DFT results

Formula, Case, Functional, Remark, ⁷¹Ga quadrupole coupling constant (C_Q) [MHz]
"InGaZnO4 (amorphous, quench rate = 3 K/ps)", "Ga atom (bonded to 4 O; 3.95 Å from the defect) at an O vacancy (charge +2; the missing O was bonded to 2 In, 1 Ga and 1 Zn; nearest metals In at 2.3 Å, Zn at 2.4 Å, In at 2.4 Å, Ga at 2.7 Å and Zn at 3.2 Å)", HSE06 on r2SCAN geometries, such values missed their lab check; a learned potential made the glass, -23.1